Task: estimate the r2SCAN+rVV10 result for UCl3·7H2O (space group P-1).
Answer: magnitude of the spin contribution to the uranium magnetic moment in the presence of SOC 2.46 Bohr magnetons and total spin magnetic moment with spin-orbit coupling 2.90 μB per formula unit